Computed values

With r²SCAN+rVV10 with independent particles and HSE06's gap, we obtain for chalcopyrite MgGeP$_{2}$ a polarization anisotropy of the absorption onset of 0.14 eV, a high-frequency dielectric constant ε$_{∞}$ in the independent-particle approximation of 8.27, a maximum theoretical power conversion efficiency (PCE) of a solar absorber layer 500 nm thick of 5.2 % and an absorption coefficient at 589 nm of 0.00 per μm.

Calculations on Lu$_{2}$CaO$_{4}$ in Cmcm (gap: own, wavelength: 589, thickness: 500) with r²SCAN with independent particles and PBE0's gap yield a polarization anisotropy of the absorption onset of 0.08 eV, an absorption coefficient at 589 nm of 0.00 per μm, a maximum theoretical power conversion efficiency (PCE) of a solar absorber layer 500 nm thick of 0.0 %, a high-frequency dielectric constant ε$_{∞}$ in the independent-particle approximation of 3.57 and a reciprocal dispersive power of 55.0.